Au on Pd(111)
functional: VASP (RPBE)
d-band centre position E_d: -3.05 eV
energy of the most favorable exchange with the second layer: 0.18 eV
vertical distance of OH above the scaling line: 0.16 eV
oxygen reduction overpotential: 0.857 V

palladium on rhodium (111) at 180 °C under an applied strain of +1.5%
functional: our DFT code (PBE)
d-band centre position E_d: -2.17 eV
energy of the most favorable exchange with the second layer: 0.42 eV
E_ads,CO: -1.59 eV
ν_M–CO (atop): 438 cm⁻¹